Within r²SCAN, C_Si near the 4H-SiC(11-20)/SiO₂ interface (2.3 Å past interface 1 into 4H-SiC, position bonded to 4 carbon atoms) (remark: one site in one model; one charge is only metastable; the same calculation in HSE06 missed its lab check) is found to have a Fermi level above the 4H-SiC VBM at which charge states +1 and 0 have equal formation energy of -0.51 eV.